Computed values

With r²SCAN+rVV10, we obtain for C30H40CoN6 (P-1) a n(N 2p) per atom summed over filled states of 3.9, an occupied N 2p band centre relative to the VBM of -5.30 eV, a n(H 1s) per atom summed over filled states of 0.6, an occupied H 1s band centre relative to the VBM of -6.44 eV, a n(Co 3d) per atom summed over filled states of 7.5 and an occupied Co 3d band centre relative to the VBM of -1.35 eV.
With r²SCAN, we obtain for terbium disulfide (P2₁/c, No. 14) a n(Tb 5d) per atom summed over filled states of 1.9, a n(S 3p) per atom summed over filled states of 4.5 and an occupied S 3p band centre relative to the VBM of -3.19 eV.
With r²SCAN, we obtain for TlBi₂ScO₆ (R3, No. 146) a n(Bi 6p) per atom summed over filled states of 1.3, an occupied Bi 6p band centre relative to the VBM of -3.35 eV, a n(Sc 3d) per atom summed over filled states of 1.2, an occupied Sc 3d band centre relative to the VBM of -2.59 eV, a n(O 2p) per atom summed over filled states of 5.0 and an occupied O 2p band centre relative to the VBM of -2.26 eV.
With r²SCAN+rVV10, we obtain for osmium oxytetrafluoride (P2₁2₁2₁, No. 19) a n(Os 5d) per atom summed over filled states of 4.9, an occupied Os 5d band centre relative to the VBM of -5.42 eV, a n(O 2p) per atom summed over filled states of 4.3, an occupied O 2p band centre relative to the VBM of -5.02 eV, a n(F 2p) per atom summed over filled states of 5.5 and an occupied F 2p band centre relative to the VBM of -4.69 eV.